Simulation summary

When PbB2SiO6 (R-3, no. 148) is calculated with MACE-MPA-0 (machine-learned potential), the energy of formation is -2.39 eV per atom.